DFT results

| Compound | Space group | Case | Theory | Remark | Result |
|---|---|---|---|---|---|
| Ta$_6$Mo$_5$Co | Immm | - | DFT (PBEsol) | - | average DOS within approximately ±0.4 eV of the Fermi level 0.629 states/eV per atom; polycrystalline shear modulus in the Voigt-Reuss-Hill approximation 103.8 GPa; VRH Young's modulus 272.9 GPa; ν (Hill average) 0.314; polycrystalline longitudinal elastic wave velocity v$_l$ 5.208 km s⁻¹; transverse acoustic velocity v$_T$ in polycrystalline form 2.712 km s⁻¹ |
| Hf$_2$Zr$_2$NbS$_{10}$ | P3m1 | neutral Hf vacancy (V$_\text{Hf}$) (site 1 of 2), 45-atom simulation cell | optB88-vdW | doubtful: the cells may differ in a second way, such as a distortion that only some of them made, so their differences needn't come from the stated change | average DOS within approximately ±0.4 eV of the Fermi level 0.179 states/eV per atom |
| Hf$_3$TaS$_2$Se$_6$ | P2/m | - | BEEF-vdW | - | average DOS within approximately ±0.4 eV of the Fermi level 0.301 states/eV per atom |
| Y$_2$Pt$_3$AlSi$_4$ | P$\bar{4}$m2 | Lu atom occupying an Y lattice site (Lu$_\text{Y}$), on 1 of 8 sublattice sites | DFT (PBEsol) | - | average DOS within approximately ±0.4 eV of the Fermi level 0.273 states/eV per atom |
| Pt$_3$In$_2$ | P6$_3$/mmc | Ga atom occupying an In lattice site (Ga$_\text{In}$) (site 2 of 3), on 1 of 16 sublattice sites | HISS | - | average DOS within approximately ±0.4 eV of the Fermi level 0.142 states/eV per atom |
| Lu$_5$Si$_3$O | Fmmm | neutral O vacancy (V$_\text{O}$), 36-atom simulation cell | HSE06 hybrid DFT | - | average DOS within approximately ±0.4 eV of the Fermi level 0.501 states/eV per atom |
| beta-CoGa | - | Bi atom occupying a Ga lattice site (Bi$_\text{Ga}$), on 1 of 16 sublattice sites | DFT (PBEsol) | - | average DOS within approximately ±0.4 eV of the Fermi level 0.613 states/eV per atom; spin polarisation in the vicinity of the Fermi level 16.64 %; M$_{tot}$ per cell 4.739 μ_B; max. atomic spin moment m$_s$ 0.384 μ_B |
| ordered Co$_3$Al$_{2.5}$Ga$_{1.5}$ | Pm | - | DFT-LDA | - | average DOS within approximately ±0.4 eV of the Fermi level 0.716 states/eV per atom |
| Ca$_2$Ni$_4$InSi$_3$ | P$\bar{4}$m2 | neutral Si-on-Ni antisite defect (Si$_\text{Ni}$) (site 3 of 3), 30-atom simulation cell | DFT (PBEsol) | - | average DOS within approximately ±0.4 eV of the Fermi level 0.528 states/eV per atom |
| Ru$_2$CoNiAl$_4$ | P4/mmm | neutral Co vacancy (V$_\text{Co}$), 32-atom simulation cell | HSE06 hybrid DFT | doubtful: the average over energy may be far from the value at the Fermi level itself, and can even change the other way | average DOS within approximately ±0.4 eV of the Fermi level 0.191 states/eV per atom |
| HfZrCN | P4mm | Sn atom occupying a Zr lattice site (Sn$_\text{Zr}$) (next to 2 C and 4 N), on 1 of 12 sublattice sites | HSE06 hybrid DFT | - | average DOS within approximately ±0.4 eV of the Fermi level 0.191 states/eV per atom |
| IrPt$_4$Pd$_3$ | C2/m | Zn atom occupying a Pd lattice site (Zn$_\text{Pd}$) (next to 4 Pd and 8 Pt), on 1 of 12 sublattice sites | DFT (PBEsol) | - | average DOS within approximately ±0.4 eV of the Fermi level 1.343 states/eV per atom |
| ZrAgAl | P6$_3$/mmc | - | r2SCAN+SOC | - | average DOS within approximately ±0.4 eV of the Fermi level 0.718 states/eV per atom |
| ScTi$_5$N$_6$ | C2/m | - | DFT (PBEsol) | - | average DOS within approximately ±0.4 eV of the Fermi level 0.376 states/eV per atom |
| Mo2GaC MAX phase | P63/mmc | Li substituting for Mo, 1 in 16 | optB88-vdW | - | average DOS within approximately ±0.4 eV of the Fermi level 0.554 states/eV per atom |
| RhNiCu$_2$Al$_4$ | Amm2 | - | HSE06 hybrid DFT | - | average DOS within approximately ±0.4 eV of the Fermi level 0.251 states/eV per atom |